First-principles data

optB86b-vdW on r²SCAN geometries gives a Nb atom occupying an Al lattice site in Al₃Ni₂ (#164) (lowest of the nonequivalent sites, elemental-reference or zero-vacancy-energy bounds for the rich limits, equilibrium with other compounds disregarded) (remark: not checked against measurements) a solution energy (Ni-rich, Nb from bulk Nb) of 0.68 eV and a solution energy (Al-rich, Nb from bulk Nb) of 1.71 eV.

optB86b-vdW on r²SCAN geometries predicts that a Li atom occupying a Ti lattice site in titanium silicocarbide (#194) (energetically preferred site among the inequivalent ones) (remark: not checked against measurements) has a solution energy (against bulk Li and bulk Ti) of 3.03 eV.

PBEsol on r²SCAN geometries gives an Os atom occupying a Nb lattice site in niobium disilicide (#180) (element-rich limits at μi = μi(pure element) or where a vacancy formation energy reaches zero, other compounds neglected) (remark: not checked against measurements) a solution energy (Nb-rich, Os from bulk Os) of 1.25 eV and a solution energy (Si-rich, Os from bulk Os) of -0.73 eV.

r²SCAN+rVV10 on rescaled r²SCAN geometries gives O at an interstitial site in zirconium disilicide (#63) (most favorable position, O surrounded by 1 Si and 1 Zr atoms, with respect to O in gaseous O₂) (remark: not checked against measurements) a solution energy (without zero-point energy) of -1.52 eV and a solution energy (with zero-point energy from r2SCAN) of -1.48 eV.